Relaxed structures from a DFT study of Si on Mg's site in MgZnO2 (Pmc21)

They can include metastable forms and reference structures, such as a clean host or a free molecule. Learned potentials proposed many of the starting structures, and made any amorphous part.

A periodic cell (Mg15O32SiZn16, charge +2), relaxed in r2SCAN:
64
Lattice="-6.5291 5.614 5.1527 -6.5291 5.614 -5.1527 -6.5291 -5.614 5.1527" pbc="T T T"
Mg -9.794 4.659 -2.564
Mg -6.526 4.68 -2.58
O -8.145 3.763 -2.013
O -4.907 3.763 -2.013
O -9.777 6.545 -1.993
Mg -9.803 0.939 -0.005
Mg -3.248 0.939 -0.005
Mg -6.526 0.977 0.01
Zn -11.458 3.798 -0.022
Zn -8.147 3.753 -0.016
Zn -4.907 3.752 -0.015
Mg -13.055 6.584 0
Mg -9.799 6.563 -0.002
Zn -11.343 9.348 -0.024
O -11.675 1.712 0.487
O -13.057 10.601 0.526
O -8.194 1.876 0.585
O -4.857 1.875 0.584
O -13.055 4.699 0.625
O -9.818 4.666 0.583
O -6.527 4.713 0.639
O -11.429 7.507 0.589
Mg -9.788 -0.953 2.589
Mg -6.526 -0.944 2.551
Zn -14.676 1.861 2.646
Zn -11.436 1.862 2.648
Zn -8.151 1.873 2.573
Zn -4.902 1.872 2.573
Mg -6.526 4.64 2.597
Mg -13.055 4.67 2.603
Mg -9.794 4.653 2.56
Zn -14.68 7.481 2.589
Zn -11.43 7.481 2.588
O -14.69 3.732 3.143
O -11.419 3.732 3.145
O -8.144 -1.873 3.172
O -4.908 -1.874 3.173
O -13.056 0.919 3.181
O -9.804 0.932 3.161
O -6.526 0.92 3.177
O -8.156 3.765 3.176
O -4.895 3.764 3.177
O -16.332 6.525 3.184
O -13.054 6.541 3.189
O -9.778 6.526 3.183
Si -6.523 -4.675 5.122
Zn -8.123 -1.817 5.13
Mg -13.055 0.948 5.145
Zn -14.681 3.748 5.149
Zn -8.238 3.731 5.128
Mg -9.783 0.949 5.152
Zn -11.431 3.748 5.15
O -7.903 -3.903 5.637
O -9.764 -0.949 5.735
O -8.152 1.892 5.743
O -13.056 4.7 5.736
O -14.679 1.849 5.758
O -11.432 1.849 5.76
O -16.313 4.702 5.77
O -9.796 4.701 5.769
Mg -9.787 -0.961 7.713
Zn -14.753 1.903 7.709
Zn -11.36 1.901 7.712
O -13.056 0.911 8.611

A periodic cell (Mg15O32SiZn16), relaxed in r2SCAN:
64
Lattice="-6.5291 5.614 5.1527 -6.5291 5.614 -5.1527 -6.5291 -5.614 5.1527" pbc="T T T"
O -6.526 4.942 -4.369
Mg -6.526 4.699 -2.353
O -8.187 3.742 -2.016
O -4.864 3.742 -2.015
O -9.812 6.517 -1.997
Mg -9.877 0.955 -0.001
Mg -6.526 0.975 0.007
Mg -3.176 0.956 -0.001
Zn -11.474 3.716 0.005
Zn -8.213 3.708 -0.032
Zn -4.842 3.708 -0.031
Mg -9.858 6.558 -0.027
Zn -11.444 9.405 -0.002
Si -13.056 0.9 0.053
O -6.527 4.547 0.463
O -8.22 1.831 0.575
O -4.833 1.831 0.576
O -13.056 4.715 0.6
O -9.839 4.666 0.593
O -11.466 7.523 0.57
O -11.661 1.736 0.681
Mg -6.526 4.656 2.471
Mg -9.775 -0.964 2.557
Mg -6.526 -0.981 2.56
Mg -3.276 -0.964 2.557
Zn -8.156 1.871 2.562
Zn -4.897 1.869 2.562
Mg -13.055 4.683 2.573
Mg -9.767 4.675 2.571
Zn -14.691 7.478 2.569
Zn -11.421 7.478 2.569
Zn -14.659 1.856 2.772
Zn -11.45 1.857 2.772
O -14.698 3.784 3.124
O -11.412 3.785 3.124
O -8.158 -1.881 3.181
O -4.894 -1.88 3.182
O -9.768 0.903 3.156
O -6.527 0.901 3.15
O -8.131 3.757 3.166
O -4.921 3.755 3.166
O -13.055 6.548 3.185
O -16.337 6.55 3.179
O -9.775 6.551 3.179
O -13.055 0.939 3.375
Mg -9.723 0.943 5.125
Mg -6.526 0.966 5.119
Zn -14.708 3.795 5.12
Zn -11.4 3.794 5.12
Zn -8.107 -1.898 5.157
Zn -8.137 3.792 5.151
Mg -13.055 0.965 5.389
O -14.813 1.927 5.611
O -11.296 1.927 5.611
O -9.742 -0.948 5.745
O -8.116 1.91 5.723
O -16.351 4.72 5.745
O -13.054 4.705 5.742
O -9.758 4.721 5.745
O -7.921 -3.878 5.834
O -13.054 0.94 7.407
Zn -14.7 1.878 7.641
Zn -11.409 1.881 7.64
Mg -9.814 -0.94 7.723

A periodic cell (Mg39O80SiZn40, charge +2), relaxed in r2SCAN:
160
Lattice="13.0582 0 0 6.5291 5.614 -10.3053 6.5291 11.228 5.1527" pbc="T T T"
Mg 9.8 4.648 -7.712
Mg 16.315 4.647 -7.711
Mg 6.53 4.679 -7.707
Mg 13.059 4.656 -7.721
Zn 11.437 7.5 -7.722
Zn 14.678 7.499 -7.723
Mg 9.8 10.281 -7.714
Mg 13.057 10.282 -7.724
Mg 16.313 10.281 -7.714
Mg 19.585 10.294 -7.7
Zn 8.142 7.481 -7.622
Zn 17.974 7.477 -7.622
O 9.779 6.539 -7.158
O 16.337 6.538 -7.157
O 17.954 9.354 -7.169
O 21.218 9.357 -7.169
O 6.53 6.527 -7.093
O 13.057 6.533 -7.132
O 11.426 9.373 -7.136
O 14.687 9.372 -7.137
O 13.054 12.156 -7.116
O 16.311 12.152 -7.118
O 19.585 12.158 -7.12
O 22.858 12.152 -7.118
Zn 4.897 3.737 -5.159
Zn 8.159 3.737 -5.16
Zn 11.434 3.74 -5.156
Zn 14.681 3.738 -5.155
Mg 9.802 6.566 -5.157
Mg 13.057 6.573 -5.156
Mg 16.312 6.566 -5.157
Zn 14.769 14.952 -5.178
Zn 24.4 14.954 -5.177
Mg 6.528 6.562 -5.103
Zn 8.169 9.363 -5.144
Zn 11.427 9.358 -5.141
Zn 14.682 9.359 -5.142
Zn 17.943 9.362 -5.144
Mg 13.058 12.186 -5.147
Mg 16.318 12.191 -5.144
Mg 19.588 12.194 -5.149
Mg 22.858 12.191 -5.144
Zn 17.969 14.976 -5.142
Zn 21.204 14.977 -5.146
O 6.529 4.682 -4.554
O 9.799 4.687 -4.564
O 13.058 4.694 -4.551
O 16.316 4.687 -4.564
O 8.17 7.475 -4.577
O 11.425 7.471 -4.568
O 14.689 7.472 -4.568
O 17.944 7.475 -4.576
O 16.319 10.317 -4.551
O 19.585 10.307 -4.579
O 11.443 13.127 -4.555
O 14.673 13.126 -4.556
O 17.951 13.099 -4.564
O 21.225 13.1 -4.565
O 13.057 16.219 -4.609
O 9.793 10.318 -4.55
O 13.056 10.32 -4.542
O 16.313 15.935 -4.529
O 19.587 15.937 -4.537
O 22.858 15.937 -4.528
Zn 4.906 1.867 -2.571
Zn 8.155 1.867 -2.572
Zn 11.359 1.901 -2.592
Zn 14.758 1.899 -2.591
Mg 6.528 4.645 -2.577
Mg 9.787 4.663 -2.589
Mg 13.057 4.674 -2.592
Mg 16.327 4.663 -2.589
Zn 8.162 7.485 -2.576
Zn 11.421 7.487 -2.574
Zn 14.685 7.487 -2.574
Zn 17.945 7.484 -2.575
Mg 9.794 10.268 -2.571
Mg 13.058 10.267 -2.566
Mg 16.323 10.268 -2.572
Mg 19.587 10.261 -2.603
Zn 11.434 13.087 -2.553
Zn 14.69 13.088 -2.554
Zn 17.96 13.09 -2.581
Zn 21.226 13.09 -2.582
O 4.886 3.747 -1.986
O 8.17 3.747 -1.987
O 11.436 3.74 -1.973
O 14.678 3.739 -1.975
O 6.526 6.525 -1.991
O 9.792 6.522 -1.971
O 13.054 6.524 -1.963
O 16.317 6.522 -1.971
O 8.155 9.366 -1.987
O 11.424 9.363 -1.983
O 14.692 9.363 -1.984
O 17.961 9.366 -1.989
O 9.796 12.147 -1.97
O 13.061 12.143 -1.963
O 16.328 12.148 -1.972
O 19.592 12.134 -1.993
O 11.44 14.99 -2.015
O 14.677 14.989 -2.015
O 17.958 14.972 -1.983
O 21.217 14.97 -1.982
Mg 3.246 0.938 0.011
Mg 9.812 0.939 0.011
Si 13.06 0.942 -0.016
Mg 6.529 0.968 0.017
Zn 4.905 3.746 -0.002
Zn 8.154 3.747 -0.003
Zn 11.447 3.815 -0.013
Zn 14.669 3.815 -0.015
Mg 6.529 6.572 -0.013
Mg 9.794 6.569 0.003
Mg 13.058 6.594 0.008
Mg 16.321 6.568 0.003
Zn 8.163 9.359 0
Zn 11.431 9.355 0.005
Zn 14.693 9.355 0.005
Zn 17.961 9.359 -0.002
Mg 9.792 12.175 -0.001
Mg 13.061 12.176 0.011
Mg 16.329 12.175 -0.002
Mg 19.59 12.169 -0.038
O 1.378 1.719 0.499
O 11.682 1.719 0.498
O 4.859 1.86 0.588
O 8.2 1.862 0.588
O 3.243 4.663 0.609
O 6.529 4.696 0.602
O 9.816 4.664 0.609
O 13.059 4.694 0.625
O 8.16 7.475 0.589
O 11.421 7.471 0.602
O 14.696 7.471 0.601
O 17.956 7.474 0.589
O 9.792 10.309 0.606
O 13.061 10.305 0.617
O 16.331 10.309 0.604
O 19.59 10.331 0.641
O 11.419 13.086 0.594
O 14.703 13.086 0.593
O 17.982 13.072 0.618
O 21.197 13.07 0.619
Zn 4.896 7.48 2.571
Zn 8.153 7.479 2.572
Zn 11.419 7.493 2.59
Zn 14.691 7.493 2.589
Mg 6.528 10.26 2.588
Mg 9.8 10.27 2.566
Mg 13.058 10.274 2.589
Mg 16.317 10.271 2.564
O 8.153 9.384 3.179
O 11.419 9.377 3.179
O 14.697 9.378 3.176
O 17.962 9.384 3.18
O 9.775 12.141 3.206
O 16.343 12.142 3.206
O 13.059 12.152 3.196
O 19.587 12.135 3.472

A periodic cell (Mg15O32SiZn16, charge +2), relaxed in HSE06 with forces of up to 0.20 eV/Å left:
64
Lattice="-6.5291 5.614 5.1527 -6.5291 5.614 -5.1527 -6.5291 -5.614 5.1527" pbc="T T T"
Mg -9.794 4.66 -2.569
Mg -6.526 4.681 -2.581
O -8.145 3.773 -2.011
O -4.908 3.773 -2.012
O -9.776 6.545 -1.995
Mg -9.802 0.937 -0.011
Mg -3.249 0.937 -0.011
Mg -6.526 0.982 0.009
Zn -11.458 3.792 -0.022
Zn -8.147 3.751 -0.014
Zn -4.905 3.751 -0.015
Mg -9.798 6.568 -0.001
Zn -11.337 9.341 -0.03
O -11.681 1.704 0.488
O -13.053 10.601 0.517
O -8.198 1.873 0.584
O -4.854 1.873 0.584
O -13.055 4.702 0.617
O -9.82 4.668 0.578
O -6.526 4.714 0.639
O -11.429 7.505 0.594
Mg -6.526 -0.942 2.547
Mg -9.787 -0.954 2.584
Zn -8.153 1.877 2.57
Zn -4.899 1.878 2.57
Mg -9.797 4.65 2.556
Mg -6.526 4.635 2.598
Mg -13.055 4.667 2.597
Zn -14.675 7.49 2.593
Zn -11.436 7.49 2.593
Zn -14.667 1.858 2.655
Zn -11.443 1.858 2.653
O -14.688 3.731 3.145
O -11.422 3.73 3.144
O -8.144 -1.868 3.174
O -4.908 -1.868 3.173
O -13.054 0.912 3.195
O -9.806 0.931 3.158
O -6.526 0.921 3.173
O -8.159 3.767 3.175
O -4.893 3.768 3.175
O -16.324 6.522 3.178
O -13.055 6.535 3.187
O -9.787 6.522 3.178
Si -6.53 -4.674 5.126
Zn -8.123 -1.82 5.13
Zn -14.674 3.742 5.149
Zn -11.436 3.742 5.148
Zn -8.244 3.729 5.123
Mg -13.056 0.951 5.158
Mg -9.782 0.955 5.152
Mg -6.527 0.977 5.15
O -7.904 -3.906 5.644
O -9.762 -0.945 5.73
O -8.152 1.893 5.747
O -13.055 4.704 5.731
O -14.68 1.847 5.773
O -11.43 1.847 5.771
O -16.309 4.701 5.762
O -9.802 4.701 5.763
Mg -9.784 -0.964 7.708
Zn -14.756 1.903 7.724
Zn -11.355 1.903 7.723
O -13.052 0.905 8.619

A periodic cell (Mg15O32SiZn16, charge +1, net moment 1 μB), relaxed in HSE06 with forces of up to 0.23 eV/Å left:
64
Lattice="-6.5291 5.614 5.1527 -6.5291 5.614 -5.1527 -6.5291 -5.614 5.1527" pbc="T T T"
Mg -9.797 4.665 -2.565
Mg -6.53 4.687 -2.577
O -8.147 3.771 -2.014
O -4.913 3.771 -2.013
O -9.781 6.546 -1.99
Mg -9.805 0.939 -0.007
Mg -3.253 0.939 -0.006
Mg -6.53 0.981 0.009
Zn -11.462 3.796 -0.019
Zn -8.153 3.758 -0.014
Zn -4.906 3.759 -0.014
Mg -9.802 6.568 0
Zn -11.348 9.35 -0.025
O -11.681 1.709 0.492
O -13.06 10.612 0.526
O -8.199 1.877 0.581
O -4.861 1.877 0.58
O -13.059 4.71 0.619
O -9.821 4.674 0.583
O -6.529 4.715 0.64
O -11.432 7.51 0.59
Mg -9.791 -0.951 2.587
Mg -6.529 -0.942 2.553
Zn -14.673 1.861 2.645
Zn -11.444 1.862 2.65
Zn -8.158 1.877 2.568
Zn -4.901 1.877 2.568
Mg -6.529 4.635 2.596
Mg -13.059 4.673 2.597
Mg -9.8 4.655 2.558
Zn -14.682 7.488 2.591
Zn -11.435 7.488 2.59
O -14.692 3.735 3.145
O -11.426 3.736 3.146
O -8.15 -1.869 3.173
O -4.909 -1.868 3.173
O -13.059 0.918 3.197
O -9.807 0.931 3.162
O -6.53 0.923 3.173
O -8.163 3.767 3.176
O -4.896 3.767 3.176
O -16.33 6.526 3.182
O -13.058 6.539 3.189
O -9.787 6.525 3.184
Si -6.526 -4.669 5.128
Zn -8.126 -1.823 5.135
Mg -6.529 0.977 5.149
Zn -14.679 3.749 5.149
Zn -8.24 3.735 5.128
Mg -13.059 0.952 5.16
Mg -9.787 0.954 5.153
Zn -11.437 3.749 5.15
O -7.904 -3.907 5.643
O -9.765 -0.94 5.735
O -8.156 1.894 5.743
O -13.058 4.709 5.738
O -14.684 1.854 5.765
O -11.433 1.853 5.766
O -16.315 4.705 5.767
O -9.802 4.705 5.767
Mg -9.788 -0.959 7.711
Zn -14.75 1.899 7.721
Zn -11.369 1.898 7.722
O -13.06 0.898 8.624

A periodic cell (Mg15O32SiZn16), relaxed in HSE06 with forces of up to 0.19 eV/Å left:
64
Lattice="-6.5291 5.614 5.1527 -6.5291 5.614 -5.1527 -6.5291 -5.614 5.1527" pbc="T T T"
O -6.526 4.934 -4.36
Mg -6.526 4.696 -2.344
O -8.19 3.743 -2.005
O -4.863 3.743 -2.005
O -9.815 6.518 -2.002
Si -13.056 0.885 0.045
Mg -9.883 0.956 -0.007
Mg -6.526 0.985 0.006
Mg -3.169 0.956 -0.006
Zn -11.477 3.701 0
Zn -8.212 3.709 -0.023
Zn -4.84 3.708 -0.023
Mg -9.862 6.559 -0.03
Zn -11.437 9.406 0.001
O -6.526 4.549 0.466
O -8.226 1.829 0.576
O -4.826 1.829 0.576
O -13.055 4.709 0.592
O -9.849 4.663 0.59
O -11.469 7.523 0.572
O -11.671 1.726 0.693
Mg -6.526 4.671 2.485
Mg -9.776 -0.966 2.559
Mg -6.526 -0.983 2.558
Mg -3.276 -0.966 2.559
Zn -8.154 1.88 2.56
Zn -4.898 1.88 2.56
Mg -13.055 4.682 2.569
Mg -9.768 4.671 2.569
Zn -14.689 7.483 2.569
Zn -11.421 7.483 2.569
Zn -14.657 1.859 2.777
Zn -11.453 1.858 2.776
O -6.526 0.902 3.146
O -14.696 3.787 3.125
O -11.414 3.787 3.124
O -8.156 -1.883 3.18
O -4.895 -1.883 3.18
O -9.766 0.904 3.15
O -8.133 3.76 3.171
O -4.92 3.761 3.171
O -16.332 6.547 3.172
O -13.055 6.547 3.182
O -9.777 6.547 3.173
O -13.055 0.937 3.377
Mg -9.719 0.945 5.122
Mg -6.526 0.965 5.118
Zn -14.704 3.794 5.12
Zn -11.407 3.795 5.119
Zn -8.104 -1.913 5.153
Zn -8.145 3.792 5.154
Mg -13.055 0.978 5.392
O -14.827 1.933 5.605
O -11.283 1.933 5.605
O -9.732 -0.951 5.743
O -8.112 1.909 5.725
O -16.345 4.724 5.745
O -13.056 4.716 5.74
O -9.766 4.724 5.745
O -7.911 -3.888 5.847
O -13.054 0.945 7.388
Zn -14.697 1.874 7.637
Zn -11.412 1.875 7.635
Mg -9.813 -0.943 7.722

A periodic cell (Mg15O32SiZn16, charge +2), relaxed in DD-RSH-CAM with forces of up to 0.23 eV/Å left:
64
Lattice="-6.5291 5.614 5.1527 -6.5291 5.614 -5.1527 -6.5291 -5.614 5.1527" pbc="T T T"
Mg -9.791 4.671 -2.571
Mg -6.527 4.696 -2.571
O -8.143 3.779 -2.017
O -4.909 3.78 -2.018
O -9.772 6.546 -1.987
Mg -9.796 0.92 -0.016
Mg -3.256 0.92 -0.016
Mg -6.526 0.969 0.006
Zn -11.461 3.798 -0.027
Zn -8.15 3.751 -0.013
Zn -4.902 3.75 -0.014
Mg -9.796 6.561 0.002
Zn -11.337 9.342 -0.034
O -11.69 1.695 0.479
O -13.053 10.613 0.521
O -8.198 1.866 0.576
O -4.854 1.866 0.576
O -13.055 4.706 0.616
O -9.821 4.668 0.583
O -6.525 4.709 0.646
O -11.428 7.502 0.585
Mg -9.79 -0.944 2.582
Mg -6.526 -0.933 2.552
Zn -8.156 1.874 2.566
Zn -4.895 1.874 2.567
Mg -6.526 4.628 2.6
Mg -13.055 4.675 2.592
Mg -9.801 4.658 2.557
Zn -14.673 7.491 2.589
Zn -11.438 7.491 2.589
Zn -14.662 1.857 2.66
Zn -11.447 1.857 2.657
O -14.686 3.734 3.141
O -11.424 3.733 3.14
O -8.147 -1.862 3.167
O -4.904 -1.862 3.166
O -13.054 0.916 3.211
O -9.809 0.932 3.165
O -6.526 0.926 3.175
O -8.164 3.769 3.169
O -4.888 3.77 3.168
O -16.323 6.526 3.181
O -13.055 6.535 3.189
O -9.788 6.526 3.18
Si -6.531 -4.679 5.13
Zn -8.121 -1.814 5.126
Mg -6.527 0.974 5.148
Zn -11.438 3.745 5.149
Zn -8.243 3.732 5.119
Mg -13.056 0.942 5.168
Mg -9.784 0.948 5.154
Zn -14.672 3.745 5.15
O -7.895 -3.914 5.636
O -9.761 -0.944 5.736
O -8.153 1.891 5.738
O -13.055 4.702 5.742
O -14.679 1.845 5.773
O -11.431 1.845 5.77
O -16.311 4.696 5.765
O -9.8 4.696 5.765
Mg -9.78 -0.956 7.709
Zn -14.754 1.902 7.729
Zn -11.357 1.903 7.727
O -13.052 0.895 8.638

A periodic cell (Mg15O32SiZn16), relaxed in DD-RSH-CAM with forces of up to 0.21 eV/Å left:
64
Lattice="-6.5291 5.614 5.1527 -6.5291 5.614 -5.1527 -6.5291 -5.614 5.1527" pbc="T T T"
O -6.526 4.951 -4.353
Mg -6.526 4.699 -2.343
O -8.19 3.747 -2.009
O -4.862 3.747 -2.009
O -9.819 6.52 -1.989
Mg -9.874 0.938 -0.005
Mg -3.177 0.938 -0.005
Mg -6.526 0.965 0.005
Zn -11.48 3.709 -0.003
Zn -8.21 3.705 -0.026
Zn -4.842 3.705 -0.026
Mg -9.864 6.553 -0.027
Zn -11.432 9.406 -0.005
Si -13.056 0.89 0.08
O -6.526 4.527 0.468
O -8.223 1.824 0.57
O -4.829 1.824 0.57
O -13.055 4.71 0.595
O -9.847 4.659 0.591
O -11.469 7.52 0.571
O -11.679 1.719 0.706
Mg -6.526 4.693 2.48
Mg -9.775 -0.955 2.565
Mg -6.526 -0.965 2.564
Mg -3.277 -0.955 2.566
Zn -8.155 1.879 2.558
Zn -4.897 1.88 2.558
Mg -13.055 4.691 2.568
Mg -9.777 4.678 2.565
Zn -14.692 7.483 2.571
Zn -11.418 7.483 2.571
Zn -14.66 1.857 2.791
Zn -11.45 1.857 2.79
O -14.692 3.791 3.128
O -11.419 3.791 3.128
O -8.154 -1.88 3.172
O -4.899 -1.88 3.172
O -9.762 0.906 3.163
O -6.526 0.912 3.156
O -8.137 3.769 3.159
O -4.914 3.769 3.159
O -16.338 6.547 3.177
O -13.055 6.55 3.186
O -9.772 6.547 3.177
O -13.055 0.933 3.376
Zn -8.101 -1.904 5.149
Mg -9.717 0.94 5.125
Mg -6.526 0.962 5.123
Zn -14.707 3.797 5.123
Zn -11.404 3.797 5.123
Zn -8.15 3.792 5.148
Mg -13.055 0.955 5.385
O -14.829 1.93 5.587
O -11.281 1.93 5.587
O -9.734 -0.955 5.744
O -8.112 1.906 5.723
O -16.35 4.719 5.754
O -13.055 4.706 5.75
O -9.761 4.719 5.754
O -7.903 -3.895 5.86
O -13.055 0.953 7.339
Zn -14.692 1.872 7.62
Zn -11.417 1.873 7.62
Mg -9.804 -0.935 7.717

A periodic cell (Mg15O32SiZn16, charge +1, net moment 1 μB), relaxed in DD-RSH-CAM with forces of up to 0.30 eV/Å left:
64
Lattice="-6.5291 5.614 5.1527 -6.5291 5.614 -5.1527 -6.5291 -5.614 5.1527" pbc="T T T"
Mg -9.794 4.672 -2.569
Mg -6.529 4.698 -2.556
O -8.148 3.777 -2.014
O -4.911 3.777 -2.015
O -9.776 6.546 -1.985
Mg -9.803 0.924 -0.015
Mg -3.256 0.923 -0.016
Mg -6.529 0.971 0.006
Zn -11.461 3.804 -0.026
Zn -8.155 3.756 -0.009
Zn -4.904 3.756 -0.009
Mg -9.8 6.561 0.001
Zn -11.342 9.349 -0.028
O -11.703 1.7 0.476
O -13.058 10.605 0.541
O -8.201 1.867 0.574
O -4.857 1.868 0.575
O -13.058 4.713 0.616
O -9.82 4.675 0.589
O -11.432 7.504 0.584
O -6.529 4.71 0.654
Mg -9.794 -0.94 2.584
Mg -6.53 -0.929 2.552
Zn -8.163 1.872 2.567
Zn -4.896 1.873 2.567
Mg -6.53 4.636 2.607
Mg -13.058 4.681 2.59
Mg -9.801 4.663 2.559
Zn -14.679 7.491 2.587
Zn -11.44 7.491 2.587
Zn -14.667 1.861 2.653
Zn -11.45 1.861 2.653
O -14.689 3.741 3.14
O -11.428 3.74 3.14
O -8.151 -1.859 3.166
O -4.908 -1.859 3.166
O -13.058 0.92 3.216
O -9.812 0.932 3.169
O -6.529 0.928 3.174
O -8.165 3.768 3.17
O -4.894 3.768 3.17
O -16.326 6.528 3.184
O -13.059 6.539 3.191
O -9.791 6.529 3.183
Si -6.533 -4.695 5.124
Zn -8.126 -1.809 5.127
Mg -6.53 0.975 5.145
Zn -8.245 3.737 5.125
Mg -13.059 0.941 5.172
Mg -9.787 0.947 5.155
Zn -14.675 3.748 5.151
Zn -11.442 3.749 5.151
O -7.888 -3.91 5.632
O -9.768 -0.94 5.742
O -8.156 1.892 5.736
O -13.059 4.709 5.744
O -14.684 1.849 5.764
O -11.433 1.849 5.763
O -16.313 4.704 5.768
O -9.804 4.704 5.769
Mg -9.787 -0.952 7.712
Zn -14.755 1.903 7.724
Zn -11.361 1.903 7.723
O -13.057 0.904 8.631
